r²SCAN+rVV10 gives a vacuum-separated ZrO₂ (001) slab containing 6 cation layers and constructed from the monoclinic structure (space group P21/c) (2×1 surface cell, unpassivated surfaces, 1 La_Zr and 1 F_O co-doping per 54 Å² supercell, dopants in the next-to-outermost cation layer) (remark: not checked against measurements) a La dopant solution energy vs. hexagonal La₂O₃ and HF taken in and monoclinic ZrO₂ and H₂O expelled of -1.157 eV per La and a doping-induced shift of the dopant-side vacuum level relative to the far-side vacuum level of 0.35 eV.